Computed values

Task: estimate the MS-PBEl result for a neutral O vacancy (V(O)) (site 1 of 4) in NaNbO3 (phase Q) (40-atom cell, from the pure elements) (remark: doubtful: it includes the strain energy of another functional's geometry).
Answer: formation energy 5.38 eV

Task: estimate the HISS+SOC result for the (11-20) face of ZnGa4As4S [R3m] (7.9 Å film).
Answer: ionisation energy 5.77 eV

Task: estimate the HSE12s result for the (010) face of Al2O3 [P21/c] (18.0 Å film).
Answer: electron affinity (EA) 3.53 eV
Measurements on Al2O3 (amorphous) find an electron affinity of 3 eV.

Q: What does DFT-PBEsol give for the (001) face of GdBiO4 [P21/c] (11.6 Å film)?
A: The total magnetic moment per atom is 1.17 μB/atom.

Task: estimate the DFT (LDA) result for Au incorporated on the Hf sublattice (Au(Hf)) in 1T-HfS2 (1 in 9).
Answer: total spin magnetic moment of the cell 0.965 Bohr magnetons and largest atomic spin magnetic moment 0.185 Bohr magnetons

Q: What does DFT (r2SCAN) give for MoPd6Al [P4/mmm]?
A: The average DOS within approximately ±0.4 eV of the Fermi level is 0.531 states/eV per atom, the spin polarisation near the Fermi level is 37.43 % and the largest atomic spin magnetic moment is 0.955 Bohr magnetons.

Task: estimate the hybrid DFT (HSE06) result for a neutral Sb vacancy (V(Sb)) in Sn3Sb4 [P-43m] (28-atom cell).
Answer: calculated HOMO-LUMO gap 0.000 eV

Q: What does r2SCAN+D3(BJ)-ATM give for the (10-11) surface of Hf2CN4 [P-3m1] (11.3 Å film)?
A: The specific surface energy is 1.17 J/m2.

Q: What does DFT (r2SCAN) give for Ge incorporated on the Si sublattice (Ge(Si)) in BaSiO3 [P212121] (25% Ge)?
A: The calculated largest eigenvalue gap in the neighborhood of the Fermi level is 4.851 eV and the calculated HOMO-LUMO gap is 4.851 eV.

Q: What does optB86b-vdW give for the (101) face of α-cristobalite GeO2 (4.1 Å film) (remark: doubtful: it includes the strain energy of another functional's geometry)?
A: The specific surface energy is 0.42 J/m2.

Task: estimate the HISS result for the (010) surface of TlGaO2 [Ima2] (4.0 Å film).
Answer: calculated direct gap E_g,dir 3.643 eV

Q: What does DFT (r2SCAN) give for the (010) face of Pd5NiGeSi2 [Amm2] (16.9 Å film)?
A: The work function is 4.65 eV.

Q: What does TPSS give for a neutral Sn vacancy in Mg3CdSn2O8 [C2/m] (28-atom cell)?
A: The total spin magnetic moment of the cell is 4 Bohr magnetons and the largest atomic spin magnetic moment is 0.625 Bohr magnetons.

Q: What does r2SCAN+D3(BJ) give for a neutral Cu vacancy (V(Cu)) in a sheet of Cu2MoCl6 (36-atom cell, from the pure elements) (remark: doubtful: it includes the strain energy of another functional's geometry)?
A: The formation energy is 0.39 eV.

Task: estimate the HISS result for a neutral Hf vacancy (V(Hf)) (13-fold site) in Hf6RuAl2 [P-62m] (27-atom cell).
Answer: average DOS within approximately ±0.4 eV of the Fermi level 0.669 states/eV per atom

Task: estimate the hybrid DFT (HSE06) result for W3MoSe3Te5 [Cm].
Answer: calculated largest eigenvalue gap in the neighborhood of the Fermi level 1.196 eV and calculated HOMO-LUMO gap 1.196 eV